α-cristobalite SiO2(101) with 4.9 single silanols per nm², reaction O-SiMe2(NMe2)* + NH2 → O-SiMe2(NMeCH2)* + NH3 (hydrogen abstraction by a radical; following O-H* + SiMe2(NMe2)2 → O-SiMe2(NMe2)* + HNMe2; the grafted Si is bonded to one O of the surface), 1.63 nm² cell / transition-state theory on rev-vdW-DF2//r2SCAN+rVV10 (remark: not checked against measurements; depends on whether the radical takes a hydrogen bond) / log rate (base 10, s⁻¹ per free site) with the gas at 1 Torr as the initial state, at 400 °C: 4.9
N2O adsorbed on H-terminated 4H-SiC(0001), with one H on each top Si atom, coverage 1.02 per nm², intact / r2SCAN+rVV10 (remark: at best metastable, as a reacted form is lower in r2SCAN+rVV10) / adsorbate charge state from Bader charge analysis (net charge, electron gain negative): -0.02 e / adsorption-induced vacuum level shift: -0.01 eV
O vacancy near the interface of amorphous Al2O3 on the (001) surface of bixbyite In2O3, 0.1 Å into the amorphous Al2O3 from interface 1, total charge +2, reaction: H in the O vacancy + H on a nearby anion → the vacancy + H2 / HISS (remark: one path at one site in one model; an end point may not be fully relaxed; may include a change elsewhere in the stack; more than one step, with one saddle converged; the path dips below its end; not checked against measurements) / E_a,rev: 0.55 eV
otherwise H-covered Si(110), band of the Si-Cl stretch of Cl bonded to Si (mixed with the motion of the slab's own bonds; one mode per cell) at the reacting site after the step SiHCl3(g) → SiHCl2* + Cl* (at two bonded surface atoms (bare Si and bare Si)), 1.3 nm² cell / GGA-PBEsol (remark: the product may have lower forms) / d_avg of the bonds involved in the stretching mode: 2.090 Å
cubic AlSb (#216), H_Sb center, charge -2, H relaxed off the site, like an interstitial beside a vacancy, no free-carrier scattering, 1e20 defects/cm³ / r2SCAN + T-matrix and Boltzmann transport (remark: this method missed its lab check on dopants that give free carriers; the defect's scattering is probably a little low; rough, as an atom is too loosely held to be harmonic) / lattice thermal conductivity κ_L at 300 K for a boundary mean free path of 20 nm: 3.16 W/m·K / lattice thermal conductivity κ_L at 300 K for a boundary mean free path of 100 nm: 4.68 W/m·K / lattice thermal conductivity κ_L at 300 K for a boundary mean free path of 1000 nm: 5.72 W/m·K
monoclinic P21/c Hf0.5Zr0.5O2 doped with 18.8% Ti on the cation sites, stress-free, one quasi-random Hf13Zr13Ti6O64 cell / r2SCAN+rVV10 / mean net Bader charge of Ti: 2.34 e / mean net Bader charge of Hf: 2.72 e / mean net Bader charge of Zr: 2.68 e / mean net Bader charge of O: -1.32 e
hexagonal MgNi6Ge6 (#191), r2SCAN structure / HSE / ballistic-limit conductance per cross-sectional area, current crossing the (0001) plane: 0.751 ×10¹⁵ S/m² / ballistic-limit conductance per cross-sectional area, current crossing the (10-10) plane: 0.454 ×10¹⁵ S/m² / ballistic-limit conductance per cross-sectional area, current crossing the (11-20) plane: 0.455 ×10¹⁵ S/m² / ballistic-limit conductance per cross-sectional area, current crossing the (10-11) plane: 0.543 ×10¹⁵ S/m²
sapphire (Al2O3), Si_Al–V_O, charge 0, spin 1/2, about C1 symmetry, nucleus: Si with 3 O at 1.78 to 1.93 Å, part of the defect and with the most spin / HSE (remark: this charge is never the stable one) / atomic spin population (Voronoi partitioning): 0.251 electrons / s-projected spin magnetization within the atom's PAW sphere: 0.173 electrons / atomic p spin population ρ_p (PAW sphere): 0.040 electrons
an isolated pair of neutral Be and Se atoms, lowest electronic state found, spin-unrestricted / scalar-relativistic r2SCAN / S² expectation value at an internuclear distance of 0.8 Å: 0.00 / S² expectation value at an internuclear distance of 0.9 Å: 0.00 / S² expectation value at an internuclear distance of 1 Å: 0.00 / S² expectation value at an internuclear distance of 1.1 Å: 0.00 / S² expectation value at an internuclear distance of 1.2 Å: 0.00 / S² expectation value at an internuclear distance of 1.3 Å: 0.00
transition state of the gas-phase ligand exchange IrF6 + SiH3N(CH3)2 → Ir(N(CH3)2)F5 + SiH3F, doublet path / ωB97X-D3(BJ) / bond-breaking Ir···F distance: 2.09 Å / Mayer bond order (MBO) of the Ir–F bond being broken: 0.41 / bond-breaking Si···N distance: 1.99 Å / Mayer bond order (MBO) of the Si–N bond being broken: 0.62 / length of the developing iridium–nitrogen bond: 2.13 Å / Mayer bond order of the incipient Ir···N bond: 0.73
bare C54-TiSi2(001), O atom (bonded to 2 Si and Ti of the surface) of reacted NO (split into N (on Si and Ti) and O (on Si and Ti)), coverage 0.64 per nm² / RPBE ΔSCF on r2SCAN+rVV10 geometries (remark: its lab check passed, but had no case like this; the thin slab distorts; the surface is metastable, as it has a lower form; other products may be lower) / O 1s binding energy (referenced to the Fermi level, calibrated to one measured line): 531.40 eV
reactant complex of the gas-phase ligand exchange MoH2Cp2 + Zn(C2H5)2 → MoH(C2H5)Cp2 + ZnH(C2H5), singlet / PW6B95-D3(BJ)//ωB97X-D3(BJ) (remark: not checked against measurements) / enthalpy relative to the separated reactants at 298 K: -45.2 kJ/mol
one Sb adatom on free-standing monolayer 1H-MoS2 carrying a columnar O double substitution of S / RPBE on r2SCAN+rVV10 geometries (remark: the same calculation in r2SCAN+rVV10 missed its lab check; the saddle is unconfirmed) / ΔE_TS for atom permeation, referenced to the gas-phase atom: 6.58 eV / transition-state energy for passing through the sheet, relative to an adatom on the pristine sheet: 6.38 eV
underdense amorphous InGaZnO4 of density 4.75 g/cm³, In atom (bonded to 5 O; to 6 O without the defect; 2.42 Å from the defect) at an O vacancy (charge +2; the missing O was bonded to 2 In and 1 Zn; nearest metals In at 2.2 Å, Zn at 2.3 Å, In at 2.4 Å, Ga at 3.2 Å and In at 3.5 Å) / HSE06 on r2SCAN geometries (remark: such values missed their lab check, which had only other elements; a learned potential made the glass; includes a lasting rearrangement of the glass; the sign means little, as η is near 1) / QCC C_Q for In-115: -165 MHz
Br–H bond scission in adsorbed HBr to give adatoms on nitrogen-precovered Mo(110) (8.0 N atoms/nm²), 1.12 nm² cell / rev-vdW-DF2 (remark: this method missed its lab check on clean surfaces' barriers; the layer rearranges into a higher form than its reference, and a lower one may exist; the barrier may be far too high, as the top wasn't joined to the reactant; no saddle, as the path falls straight to the products) / forward barrier on the proposed reaction coordinate, measured from the adsorbed reactant: 0.52 eV / proposed-path E_max relative to infinitely separated product adsorbates: 1.81 eV
product-side complex in the gas-phase protolytic ligand exchange Ir(CH2CHCH2)(CO)3 + CH3OH → Ir(CH3O)(CO)3 + CH3CHCH2, singlet / ωB97X-D3(BJ) / r_H–C (bond formed during the reaction): 1.10 Å / Mayer bond order of the H–C bond formed in the reaction: 0.96
gas-phase reaction ZnMe(iBu) → ZnHMe + Me2C=CH2 / PBE0-D3(BJ) / imaginary frequency of the transition state (absolute value): 726 cm^-1 / breaking C-H bond length in the transition state: 1.676 Å / breaking Zn-C bond length in the transition state: 2.087 Å / internuclear distance of the partially formed Zn-H bond in the activated complex: 1.664 Å
Ge (Fd-3m), interstitial Cr at the extrinsic stacking fault on (111), charge +1 / PBEsol on rescaled r2SCAN geometries (VASP) (remark: not checked against measurements) / minimum segregation energy over sites in or beside the fault (negative for attraction): -0.007 eV
Al(CH2CHCH2)Cl(ads) → Al(CH2CHCH2)(ads) + Cl(ads) on CoAl(110) with mixed Al/Co termination / harmonic transition-state theory on optB88-vdW//rev-vdW-DF2 (remark: the same calculation in rev-vdW-DF2 missed its lab check on barriers) / log10(k_1/s⁻¹), forward step, T = 200 °C: 8.6 / log10(k_1/s⁻¹), forward step, T = 300 °C: 9.2 / log10(k_1/s⁻¹), forward step, T = 400 °C: 9.6 / common logarithm of the rate constant of the back reaction in s⁻¹ per site, at 300 °C and unit coverages: 11.3
Ti at the (10-11)[1-210] symmetric tilt grain boundary in hcp Ru, one solute atom per 0.66 nm² / RPBE (remark: only its sign in r2SCAN was checked against measurements) / ΔW_sep per solute atom (Rice-Wang), as-cleaved solute site, negative for embrittlement: 0.07 eV
W-segregated Ru(0001)/wz-AlN(000-1) coincidence interface, N-terminated, one solute atom per 0.76 nm², matched at 4:3 surface cells, rotated by 30°, AlN strained by 0.5% and 0.5% / r²SCAN (remark: not checked against measurements; an idealized interface, with no sites tried inside the AlN) / E_seg,min (from a bulk Ru substitutional site, negative if bound): -0.46 eV
P in place of one Si atom 2.3 Å below the Mo/Si-terminated tetragonal MoSi2(110) surface / BEEF-vdW on rescaled rev-vdW-DF2 geometries (remark: the same calculation in rev-vdW-DF2 missed its lab check on pure metals) / formation energy of substitutional P at the Si site relative to PH3(g) − 3/2 H2(g) and Si(s): -0.08 eV / energy of segregation from the corresponding site 4.5 Å deep to this site (negative if favorable): -0.10 eV
Si_S defect in a free-standing 2H-WS2 monolayer / r2SCAN+rVV10 with spin–orbit coupling (remark: such values missed their lab check) / acceptor ionization energy (0/1-): 0.56 eV / acceptor level (0/1-) below E_c: 1.15 eV / CTL (0/-1) w.r.t. vacuum: -5.16 eV / double acceptor level (1-/2-) above E_v: 2.25 eV / double acceptor level (1-/2-) below E_c: -0.54 eV / CTL (-1/-2) w.r.t. vacuum: -3.47 eV
gas-phase reaction SiH3(NSi2H6) → SiH3 + NSi2H6, NSi2H6: disilylamido / a collision-limit estimate on CCSD(T)//PBE0-D3(BJ) (remark: not checked against measurements) / log10 of an upper bound on the high-pressure rate constant in s⁻¹ at 200 °C: -31.3 / log10 of an upper bound on the high-pressure rate constant in s⁻¹ at 300 °C: -22.5 / log10 of an upper bound on the high-pressure rate constant in s⁻¹ at 400 °C: -16.3
tetragonal LaSi2 (#141), off-center Cl on the La site / GGA-PBEsol (remark: not checked against measurements) / relative formation energy of Cl (most stable site = 0) under extreme La-rich conditions, at which a native defect forms at no energy cost: 2.86 eV / relative formation energy of Cl (most stable site = 0) under extreme Si-rich conditions, at which a native defect forms at no energy cost: 0.00 eV / defect formation energy relative to the lowest-energy Cl site, with chemical potentials halfway between their extremes: 0.67 eV
amorphous multicomponent oxide with In, Ga and Zn cations in a mole ratio of 1:3:2, O atom (neighbours Zn at 1.93 Å (which has 4 O), Zn at 1.98 Å (4 O), Zn at 1.99 Å (4 O), Zn at 2.00 Å (4 O)), defect-free, quenched sample 7 / r2SCAN ΔSCF (remark: not checked against measurements; a learned potential made the glass) / ΔE_B(O 1s) with respect to the pristine-film O average: -0.43 eV
CH3NC(CH3)NCH2O adsorbate on Cu(111) / rev-vdW-DF2 (remark: this method missed its lab check) / formation energy ΔE_f with respect to gaseous CH4, NH3, H2O and H2: 4.54 eV
tetragonal CuAl2 (#140), W_Al center / LAK + defect scattering theory (remark: not checked against measurements) / direction-averaged residual resistivity per atomic percent in the dilute limit: 17.8 μΩ cm per at.%
H-transfer step from adsorbed N2H4 to the W(110) surface, N2H4* → NH2NH* + H* / r2SCAN+rVV10//rev-vdW-DF2 (remark: not checked against measurements) / ΔE_rxn (species adsorbed separately): -1.48 eV
gaseous OsS, name: osmium monosulfide / binary-encounter-Bethe (BEB) theory on Hartree-Fock orbitals with an ωB97M-V threshold (remark: not checked against measurements; Hartree-Fock's electronic state may differ from DFT's) / electron-impact total ionization cross section (TICS) at 70 eV: 9.54 Å² / electron-impact total ionization cross section (TICS) at 100 eV: 8.97 Å² / electron-impact total ionization cross section (TICS) at 200 eV: 6.86 Å² / electron-impact total ionization cross section (TICS) at 500 eV: 3.94 Å² / electron-impact total ionization cross section (TICS) at 1000 eV: 2.37 Å²
β-Si3N4(0001) with 6.0 NH2 and 6.0 NH per nm², surface N atom (bonded to 2 Si, and to Al of the adsorbate; 1.5 Å below the adsorbate-free surface's top heavy atom) beside the adsorbed product of the step N-H* + AlCl3 → N-AlCl2* + HCl, coverage 0.67 per nm² / r2SCAN on r2SCAN+rVV10 geometries (remark: the product may have lower forms) / net Bader charge of the nitrogen atom in the ground state: -2.32 e / final-state Bader charge of N, including the core-hole charge: -1.72 e
adsorbed Ti(CH3)Br3 on the Al-terminated γ-TiAl(110) surface / RPBE//rev-vdW-DF2 (remark: the same calculation in rev-vdW-DF2 missed its lab check) / formation energy referenced to solid Ti and gas-phase HBr, CH4 and H2: -3.96 eV